DFT results

Calculations on Pb6S3SeTe2 (space group C2/m) with DFT (PBEsol) yield an energy of formation of -0.48 eV per atom.
Calculations on MgZnTe2 (space group P-4m2) (-2.25% biaxial strain in the (001) plane, other dimensions held) with DFT (PBEsol) yield an energy relative to the unstrained cell of 9.247 meV/atom and a mean in-plane stress, positive in tension of -2.264 GPa.
Calculations on K2NiF4-type RuBa2O4 with DFT (PBEsol) yield a lowest optical phonon at the zone centre (negative if imaginary) of 96.25 cm⁻¹.
Calculations on Au5Er (space group F-43m) with SevenNet-0 (machine-learned potential) yield an energy of formation of -0.43 eV per atom.
With vdW-DF3-opt2, we obtain for orthorhombic perovskite NbKO3 (+2.25% shear strain between [001] and [100]) an energy relative to the unstrained cell of 1.554 meV/atom and a shear stress of 1.828 GPa.
With r2SCAN meta-GGA, we obtain for WCaBa2O6 (space group C2/m) (-2% uniaxial strain along [001]) an energy relative to the unstrained cell of 3.105 meV/atom and a uniaxial stress, positive in tension of -3.365 GPa.
Calculations on CsNaIn2Si2 (space group P4mm) with HSEsol yield a calculated band gap of 0.00 eV.
Calculations on Ba2Sb2O7 (space group C2/m) with DFT (PBEsol) (remark: without LO-TO splitting) yield a top optical phonon of 767 cm⁻¹.
Calculations on RuHfK2O6 (space group Fm-3m) with SevenNet-0 (machine-learned potential) yield a shear modulus (Hill average) of 87.80 GPa, a Young's modulus (Hill average) of 226.3 GPa, an elastic constant C11 of 329.2 GPa, an elastic constant C12 of 103.3 GPa, an elastic constant C44 of 74.12 GPa and a Poisson's ratio (Hill average) of 0.289.
With HSE06+BSE, we obtain for ordered Hf0.5Zr0.5O2 (space group Pc) (+0.5% biaxial strain in the (001) plane) a binding energy of the lowest direct exciton of 0.604 eV, an energy of the lowest bright exciton of 5.226 eV and a refractive index at 589 nm with excitons of 2.301.
With DFT (PBEsol), we obtain for Be3Hg4Se2Te5 (space group R3m) an energy of formation of -0.18 eV per atom.
Calculations on TiYO (space group P4/nmm) with MACE-MPA-0 (machine-learned potential) (remark: without LO-TO splitting) yield a top optical phonon of 306 cm⁻¹.
Calculations on LiAgAl2Se4 (space group I-42m) (+5.4% shear strain between [110] and [001]) with DD-RSH-CAM yield a calculated smallest direct gap of 3.133 eV.
Calculations on CuAu-ordered InCuS2 (space group P-4m2) with HSE06 hybrid DFT yield a calculated band gap of 1.16 eV. As measured, InCuS2 (chalcopyrite, I-42d) has a band gap of 1.53 eV (300 K).
Calculations on HgCd2S2Te (space group Imm2) with PET-OMAD-S (machine-learned potential) yield an energy of formation of -0.40 eV per atom.
Calculations on IrPS (space group P213) (+3.6% uniaxial strain along [001]) with SevenNet-0 (machine-learned potential) yield a volume of 15.5 Å³ per atom.
With GFN1-xTB (tight binding), we obtain for ordered AlP0.2As0.8 (space group Imm2) a shear modulus (Hill average) of 29.98 GPa, a Young's modulus (Hill average) of 78.38 GPa, a Poisson's ratio (Hill average) of 0.307, a Vickers hardness (empirical estimate) of 4.528 GPa, a longitudinal speed of sound in a polycrystal of 5.482 km/s and a transverse speed of sound in a polycrystal of 2.893 km/s.
With r2SCAN meta-GGA, we obtain for MgBeZn4Se6 (space group P3m1) a lattice constant a of 3.979 Å, a lattice constant c of 19.59 Å, a density of 4.752 g/cm³ and a mean distance to the nearest neighbour of 2.407 Å.
With r2SCAN+rVV10, we obtain for Ga3MgBa (space group I-4m2) a density of states within about 0.2 eV of the Fermi level of 0.338 states/eV per atom.
Calculations on La2W4Pb2SiGeC2 (space group I4mm) with DFT (PBEsol) yield a transverse speed of sound in a polycrystal of 2.635 km/s and an elastic Debye temperature of 331.2 K.
Calculations on wurtzite MgSe with r2SCAN meta-GGA yield a volume of 26.3 Å³ per atom.
Calculations on NiPt2W (space group I-4m2) with EAM (force field) (remark: doubtful: it relaxed to a cell whose proportions differ from the given one's by over 8%) yield a shear modulus (Hill average) of 34.88 GPa, a Young's modulus (Hill average) of 99.44 GPa, an elastic constant C11 of 264.5 GPa, an elastic constant C12 of 203.5 GPa, an elastic constant C13 of 221.1 GPa and an elastic constant C33 of 219.0 GPa.
Calculations on RbScGeBr6 (space group P312) with r2SCAN meta-GGA yield an energy of formation of -1.65 eV per atom.
Calculations on FeCuBaYO5 (space group P4mm) (+2% uniaxial strain along [001], other dimensions held) with r2SCAN meta-GGA (remark: not the ground state) yield a mean distance to the nearest neighbour of 2.072 Å, a shortest distance from O to its first shell of neighbours of 1.836 Å and a longest distance from O to its first shell of neighbours of 2.006 Å.
Calculations on SnNi2MnSc2 (space group P-3m1) with PBEsol+DMFT yield a calculated band gap of 0.00 eV.
Calculations on In3Co2Mn (space group Cmmm) with r2SCAN+rVV10 yield an energy of formation of -0.04 eV per atom.
With DFT-LDA, we obtain for SnGe3 (space group P-4m2) (+2.25% shear strain between [110] and [001]) a density of states within about 0.2 eV of the Fermi level of 0.061 states/eV per atom, an energy relative to the unstrained cell of 1.830 meV/atom and a shear stress of 1.025 GPa.
With r2SCAN meta-GGA, we obtain for HfY2N3 (space group P-3m1) (remark: doubtful: two programs disagree under PBEsol) an energy of formation of -1.98 eV per atom.
Calculations on KBrF6 (space group R-3) with HSE06 hybrid DFT yield a calculated smallest direct gap of 5.167 eV.
Calculations on Pd3Ge (space group I4/mcm) with r2SCAN meta-GGA yield an energy of formation of -0.43 eV per atom.
With DFT (PBEsol), we obtain for SnNa2As2 (space group P-3m1) a volume of 24.1 Å³ per atom.
Calculations on Cu3Au2 (space group R-3m) with DFT (PBEsol) (remark: without LO-TO splitting) yield a top optical phonon of 301 cm⁻¹.